{"compound": "monoclinic C8H5CuN2O2", "space_group": "#14", "method": "r²SCAN+rVV10 shifted to the HSE06 gap", "refractive index at 589 nm (at 8° from a)": 1.79, "refractive index at 589 nm (nearly perpendicular to the ab plane)": 2.25, "refractive index at 589 nm (along b)": 2.44}
{"compound": "rhombohedral CsTl2LaF6", "space_group": "#146", "method": "r²SCAN shifted to the HSE06 gap", "refractive index at 589 nm (across c)": 1.67, "refractive index at 589 nm (along c)": 1.68}
{"compound": "monoclinic K2CoPd2O6", "space_group": "#12", "method": "r²SCAN+U shifted to the HSE06 gap", "refractive index at 589 nm (perpendicular to the ab plane)": 2.24, "refractive index at 589 nm (along b)": 2.84, "refractive index at 589 nm (along a)": 2.85}
{"compound": "Rb2CrCl2F4", "space_group": "I4/mmm", "method": "r²SCAN+U shifted to the HSE06 gap", "refractive index at 589 nm (across c)": 1.63, "refractive index at 589 nm (along c)": 1.75}
{"compound": "BaPbI4", "space_group": "C2/m", "method": "r²SCAN+rVV10 shifted to the HSE06 gap", "refractive index at 589 nm (nearly perpendicular to the bc plane)": 2.21, "refractive index at 589 nm (at 6° from c)": 2.26, "refractive index at 589 nm (along b)": 2.30}
{"compound": "tetragonal TlLaCr2O8", "space_group": "#126", "method": "r²SCAN shifted to the HSE06 gap", "refractive index at 589 nm (across c)": 2.28, "refractive index at 589 nm (along c)": 2.29}
{"compound": "monoclinic C6H16Cl2GeN8", "space_group": "#15", "method": "r²SCAN+rVV10 shifted to the HSE06 gap", "refractive index at 589 nm (nearly perpendicular to the bc plane)": 1.66, "refractive index at 589 nm (at 8° from c)": 1.77, "refractive index at 589 nm (along b)": 1.90}
{"compound": "monoclinic Rb4MgCdSn2", "space_group": "#12", "method": "r²SCAN shifted to the HSE06 gap", "refractive index at 589 nm (at 16° from a)": 3.70, "refractive index at 589 nm (along b)": 2.50, "refractive index at 589 nm (at 16° from c)": 4.02}
{"compound": "monoclinic KScGeSe3", "space_group": "#11", "method": "r²SCAN+rVV10 shifted to the HSE06 gap", "refractive index at 589 nm (at 33° from a)": 2.68, "refractive index at 589 nm (at 53° from c)": 3.01, "refractive index at 589 nm (along b)": 4.57}
{"compound": "rhombohedral MgCdTeSe", "space_group": "#160", "method": "r²SCAN shifted to the HSE06 gap+SOC", "refractive index at 589 nm (across c)": 2.61, "refractive index at 589 nm (along c)": 2.63}
{"compound": "Sr2PbI6", "space_group": "C2/m", "method": "r²SCAN+rVV10 shifted to the HSE06 gap", "refractive index at 589 nm (at 37° from c)": 2.13, "refractive index at 589 nm (at 44° from a)": 2.16, "refractive index at 589 nm (along b)": 2.18}
{"compound": "monoclinic C5H18Cl3N5O3RuS", "space_group": "#4", "method": "r²SCAN+rVV10 shifted to the HSE06 gap", "refractive index at 589 nm (along b)": 1.69, "refractive index at 589 nm (at 31° from a)": 1.71, "refractive index at 589 nm (at 29° from c)": 2.00}
{"compound": "Bi2SeSI2", "space_group": "Pm", "method": "r²SCAN shifted to the HSE06 gap+SOC", "refractive index at 589 nm (at 33° from c)": 3.38, "refractive index at 589 nm (at 30° from a)": 3.53, "refractive index at 589 nm (along b)": 3.72}
{"compound": "triclinic V4O5(AsO4)2", "space_group": "#1", "method": "r²SCAN shifted to the HSE06 gap", "refractive index at 589 nm (at 47° from b)": 2.25, "refractive index at 589 nm (at 35° from c)": 2.37, "refractive index at 589 nm (at 49° from b)": 2.51}
{"compound": "monoclinic Fr2VSeS2", "space_group": "#12", "method": "r²SCAN+rVV10 shifted to the HSE06 gap", "refractive index at 589 nm (along b)": 2.04, "refractive index at 589 nm (at 4° from a)": 2.30, "refractive index at 589 nm (nearly perpendicular to the ab plane)": 2.50}
{"compound": "orthorhombic Sr2Nb2O7", "space_group": "#63", "experiment": "Sr2Nb2O7 (Cmc21): refractive index 2.17 (at 589 nm, greatest principal value)", "method": "r²SCAN shifted to the HSE06 gap", "refractive index at 589 nm (along a)": 2.13, "refractive index at 589 nm (along b)": 2.10, "refractive index at 589 nm (along c)": 2.17}
{"compound": "monoclinic Rb2Ce2US6", "space_group": "#12", "method": "r²SCAN+rVV10 shifted to the HSE06 gap", "refractive index at 589 nm (perpendicular to the ab plane)": 1.93, "refractive index at 589 nm (at 42° from a)": 2.10, "refractive index at 589 nm (at 42° from b)": 2.10}
{"compound": "monoclinic Bi5O7F", "space_group": "#12", "method": "r²SCAN+rVV10 shifted to the HSE06 gap", "refractive index at 589 nm (at 16° from c)": 2.33, "refractive index at 589 nm (at 11° from a)": 2.36, "refractive index at 589 nm (along b)": 2.39}
{"compound": "monoclinic C21H14F2OS", "space_group": "#4", "method": "r²SCAN+rVV10 shifted to the HSE06 gap", "refractive index at 589 nm (along b)": 1.63, "refractive index at 589 nm (along c)": 1.95, "refractive index at 589 nm (perpendicular to the bc plane)": 2.35}
{"compound": "triclinic C26H22N4O4", "space_group": "#2", "method": "r²SCAN+rVV10 shifted to the HSE06 gap", "refractive index at 589 nm (at 42° from a)": 1.66, "refractive index at 589 nm (at 6° from c)": 1.93, "refractive index at 589 nm (at 31° from b)": 2.31}
{"compound": "rhombohedral Cr2S3", "space_group": "#148", "method": "r²SCAN shifted to the HSE06 gap", "refractive index at 589 nm (across c)": 3.82, "refractive index at 589 nm (along c)": 3.76}
{"compound": "orthorhombic LiH2PO4", "space_group": "#33", "method": "r²SCAN shifted to the HSE06 gap", "refractive index at 589 nm (along a)": 1.49, "refractive index at 589 nm (along b)": 1.53, "refractive index at 589 nm (along c)": 1.51}
{"compound": "rhombohedral Rb3PaPu3S8", "space_group": "#166", "method": "r²SCAN+rVV10 shifted to the HSE06 gap", "refractive index at 589 nm (across c)": 2.13, "refractive index at 589 nm (along c)": 2.03}
{"compound": "orthorhombic CoGe", "space_group": "#62", "method": "r²SCAN shifted to the HSE06 gap", "refractive index at 589 nm (along a)": 5.32, "refractive index at 589 nm (along b)": 7.45, "refractive index at 589 nm (along c)": 7.09}